Simulation summary

| Compound | System | Functional | Remark | Shortest distance from the molecule's Hf to an inhibitor's O [Å] | Height of the precursor's Hf above the undisturbed layer's top heavy atom [Å] | Net Bader charge of the adsorbed molecule [e] |
|---|---|---|---|---|---|---|
| amorphous SiO$_2$ film surface with an areal OH density of 4.1/nm² | tetrakis(ethylmethylamido)hafnium adsorbed on a full inhibitor layer of acetic acid (bound by AcOH + OH* → C2H3O2* + H2O; 3.4 per nm²), 1.45 nm² cell | r2SCAN+rVV10 | one patch of a glass that a learned potential made; the slab has a lower form | 2.36 | 0.8 | 0.06 |